compound  symmetry  method  bulk modulus K [GPa]
AgGaGeO4  R3c  r²SCAN  45